{"formula": "In7RuSb8", "sg": "Fmm2", "case": "closely spaced dopants", "xc": "r²SCAN+D3(BJ)", "calculated E_LUMO − E_HOMO [eV]": 0.183}
{"formula": "CsK3Cu2P2", "sg": "Pm", "case": "Va_K^{0} (next to 2 Cs, 4 Cu, 5 K and 4 P), supercell of 32 atoms", "xc": "GGA-PBEsol", "total magnetic moment per cell [μ_B]": 1, "maximum local spin moment [μ_B]": 0.059}